Computed values

[r2SCAN with half a core hole] low-density non-crystalline InGaZnO4 (mass density 4.75 g/cm³), O atom (neighbours Zn at 1.89 Å (which has 4 O), Zn at 1.92 Å (4 O), In at 2.03 Å (6 O)), melt-quench model no. 7, without defects, 1 eV smearing, energy calibration from the experimental ZnO peak position (remark: such values missed their lab check; a learned potential made the glass): O K-edge absorption onset at a cross section of 0.25 Mb = 531.33 eV, spectral centroid Ec of the oxygen K-edge absorption in the range 528 to 548 eV = 538.78 eV, O K-edge XANES peak energy (peak 1 of 3) = 536.3 eV, O K-edge photoabsorption peak location (no. 2 of 3) = 539.2 eV, energy of the 3rd of 3 absorption maxima at the oxygen K edge = 545.8 eV
[r2SCAN with half a core hole] In-Zn-O in the amorphous phase (In:Zn at. ratio 2:1), mean spectrum of 8 random O atoms, melt-quench model no. 3, without defects, 1 eV smearing, energy calibration from the experimental ZnO peak position (remark: such values missed their lab check; a learned potential made the glass): O K-edge absorption onset at a cross section of 0.25 Mb = 531.42 eV, spectral centroid Ec of the oxygen K-edge absorption in the range 528 to 548 eV = 538.53 eV, O K-edge XANES peak energy (peak 1 of 3) = 533.5 eV, O K-edge photoabsorption peak location (no. 2 of 3) = 536.4 eV, energy of the 3rd of 3 absorption maxima at the oxygen K edge = 540.1 eV
[r2SCAN with a full core hole] amorphous Ga-Zn oxide (Ga:Zn = 2:1), O atom (neighbours Ga at 1.92 Å (which has 4 O), Zn at 1.94 Å (4 O), Zn at 2.00 Å (4 O), Zn at 2.16 Å (4 O)), defect-free, quenched sample 4, 1 eV broadening, energy scale calibrated to ZnO's measured peak (remark: such values missed their lab check; a learned potential made the glass): O K-edge absorption onset at a cross section of 0.25 Mb = 532.41 eV, spectral centroid Ec of the oxygen K-edge absorption in the range 528 to 548 eV = 538.78 eV, O K-edge XANES peak energy (peak 1 of 4) = 534.8 eV, O K-edge photoabsorption peak location (no. 2 of 4) = 537.9 eV, energy of the 3rd of 4 absorption maxima at the oxygen K edge = 541.8 eV, 4th peak energy in O K-XANES (of 4 peaks) = 544.8 eV
[LAK with a full core hole on r2SCAN geometries] amorphous In-Ga-Zn oxide (In:Ga:Zn = 2:1:3), O atom (neighbours Zn at 1.81 Å (which has 3 O), Zn at 1.85 Å (4 O), Zn at 1.94 Å (4 O)), defect-free, quenched sample 5, 1 eV broadening, energy scale calibrated to ZnO's measured peak (remark: such values missed their lab check; a learned potential made the glass): O K-edge absorption onset at a cross section of 0.25 Mb = 531.70 eV, spectral centroid Ec of the oxygen K-edge absorption in the range 528 to 548 eV = 538.93 eV, O K-edge XANES peak energy (peak 1 of 3) = 533.3 eV, O K-edge photoabsorption peak location (no. 2 of 3) = 535.6 eV, energy of the 3rd of 3 absorption maxima at the oxygen K edge = 547.0 eV
[r2SCAN with a full core hole] Ga-Zn-O in the amorphous phase (Ga:Zn at. ratio 1:1), mean spectrum of 8 random O atoms, melt-quench model no. 6, without defects, 1 eV smearing, energy calibration from the experimental ZnO peak position (remark: such values missed their lab check; a learned potential made the glass): O K-edge absorption onset at a cross section of 0.25 Mb = 532.47 eV, spectral centroid Ec of the oxygen K-edge absorption in the range 528 to 548 eV = 538.66 eV, energy position E_max of the only O K-edge XAS maximum = 535.1 eV
[LAK with a full core hole on r2SCAN geometries] amorphous In-Zn oxide (In:Zn = 5:1), O atom (neighbours In at 2.06 Å (which has 4 O), In at 2.13 Å (6 O), In at 2.13 Å (6 O), In at 2.46 Å (6 O)), defect-free, quenched sample 5, 1 eV broadening, energy scale calibrated to ZnO's measured peak (remark: such values missed their lab check; a learned potential made the glass): O K-edge absorption onset at a cross section of 0.25 Mb = 531.11 eV, spectral centroid Ec of the oxygen K-edge absorption in the range 528 to 548 eV = 538.46 eV, O K-edge XANES peak energy (peak 1 of 2) = 534.2 eV, O K-edge photoabsorption peak location (no. 2 of 2) = 539.5 eV
[LAK with a full core hole on r2SCAN geometries] amorphous In-Zn oxide (In:Zn = 1:5), O atom (neighbours Zn at 1.96 Å (which has 4 O), Zn at 1.98 Å (4 O), Zn at 2.13 Å (4 O), In at 2.17 Å (5 O); 2.84 Å from the defect) at an O vacancy (charge 0; the missing O was bonded to 4 Zn; nearest metals Zn at 1.7 Å, Zn at 1.9 Å, Zn at 2.1 Å, Zn at 2.8 Å and Zn at 2.9 Å), 1 eV broadening, energy scale calibrated to ZnO's measured peak (remark: such values missed their lab check; a learned potential made the glass; it may ionize in a larger cell): O K-edge absorption onset at a cross section of 0.25 Mb = 531.61 eV, spectral centroid Ec of the oxygen K-edge absorption in the range 528 to 548 eV = 538.30 eV, O K-edge XANES peak energy (peak 1 of 5) = 532.7 eV, O K-edge photoabsorption peak location (no. 2 of 5) = 534.0 eV, energy of the 3rd of 5 absorption maxima at the oxygen K edge = 537.9 eV, 4th peak energy in O K-XANES (of 5 peaks) = 542.7 eV
[r2SCAN with half a core hole] amorphous In-Ga-Zn-O (In:Ga:Zn = 1:3:2), O atom (of a hydroxyl; neighbours Ga at 1.91 Å (which has 4 O), Zn at 2.02 Å (4 O), In at 2.53 Å (5 O); H at 0.975 Å; 0.98 Å from the defect) at interstitial H (charge +1; as a hydroxyl; nearest metals Ga at 2.4 Å, Zn at 2.5 Å, Ga at 2.9 Å, In at 3.0 Å and In at 3.0 Å), broadening = 1 eV, energy calibrated to expt. ZnO peak (remark: such values missed their lab check; a learned potential made the glass): O K-edge absorption onset at a cross section of 0.25 Mb = 534.34 eV, spectral centroid Ec of the oxygen K-edge absorption in the range 528 to 548 eV = 540.08 eV, energy position E_max of the only O K-edge XAS maximum = 539.2 eV
[r2SCAN with half a core hole] amorphous In-Ga-Zn-O (In:Ga:Zn = 4:1:1), mean spectrum of 8 random O atoms, melt-quench model no. 5, without defects, 1 eV smearing, energy calibration from the experimental ZnO peak position (remark: such values missed their lab check; a learned potential made the glass): O K-edge absorption onset at a cross section of 0.25 Mb = 531.55 eV, spectral centroid Ec of the oxygen K-edge absorption in the range 528 to 548 eV = 538.50 eV, O K-edge XANES peak energy (peak 1 of 2) = 533.7 eV, O K-edge photoabsorption peak location (no. 2 of 2) = 539.0 eV
[r2SCAN with a full core hole] In-Ga-O in the amorphous phase (In:Ga at. ratio 3:1), O atom (neighbours In at 2.10 Å (which has 5 O), In at 2.14 Å (5 O), In at 2.18 Å (5 O); 2.86 Å from the defect) at an O vacancy (charge +2; the missing O was bonded to 4 In; nearest metals In at 2.2 Å, In at 2.4 Å, In at 2.7 Å, In at 2.7 Å and In at 3.3 Å), broadening = 1 eV, energy calibrated to expt. ZnO peak (remark: such values missed their lab check; a learned potential made the glass; includes a lasting rearrangement of the glass): O K-edge absorption onset at a cross section of 0.25 Mb = 530.76 eV, spectral centroid Ec of the oxygen K-edge absorption in the range 528 to 548 eV = 537.95 eV, O K-edge XANES peak energy (peak 1 of 3) = 532.2 eV, O K-edge photoabsorption peak location (no. 2 of 3) = 537.4 eV, energy of the 3rd of 3 absorption maxima at the oxygen K edge = 539.6 eV
[LAK with a full core hole on r2SCAN geometries] In-Zn-O in the amorphous phase (In:Zn at. ratio 1:2), O atom (of a hydroxyl; neighbours Zn at 2.05 Å (which has 4 O), Zn at 2.10 Å (5 O), In at 2.30 Å (6 O); H at 0.969 Å; 0.97 Å from the defect) at interstitial H (charge +1; as a hydroxyl; nearest metals Zn at 2.4 Å, Zn at 2.5 Å, Zn at 2.6 Å, Zn at 2.7 Å and In at 2.7 Å), broadening = 1 eV, energy calibrated to expt. ZnO peak (remark: such values missed their lab check; a learned potential made the glass): O K-edge absorption onset at a cross section of 0.25 Mb = 533.05 eV, spectral centroid Ec of the oxygen K-edge absorption in the range 528 to 548 eV = 539.30 eV, O K-edge XANES peak energy (peak 1 of 3) = 534.9 eV, O K-edge photoabsorption peak location (no. 2 of 3) = 539.4 eV, energy of the 3rd of 3 absorption maxima at the oxygen K edge = 544.1 eV
[r2SCAN with half a core hole] amorphous In-Ga oxide (In:Ga = 1:5), O atom (neighbours Ga at 1.89 Å (which has 4 O), Ga at 1.89 Å (4 O), Ga at 1.91 Å (5 O)), defect-free, quenched sample 1, 1 eV broadening, energy scale calibrated to ZnO's measured peak (remark: such values missed their lab check; a learned potential made the glass): O K-edge absorption onset at a cross section of 0.25 Mb = 533.17 eV, spectral centroid Ec of the oxygen K-edge absorption in the range 528 to 548 eV = 539.40 eV, O K-edge XANES peak energy (peak 1 of 4) = 535.1 eV, O K-edge photoabsorption peak location (no. 2 of 4) = 536.6 eV, energy of the 3rd of 4 absorption maxima at the oxygen K edge = 538.9 eV, 4th peak energy in O K-XANES (of 4 peaks) = 544.3 eV